Calculated properties

crystal, system, functional, shortest Ag-Mo distance [Å], Bader charge of the Ag solute [e], "expansion normal to the boundary, relative to the clean one [Å]"
Ag solute at the Σ9 (114)[11̄0] STGB in bcc Mo, "solute in place of Mo, solute density per area 2.37 nm⁻²", r2SCAN, 2.79, -0.32, 0.07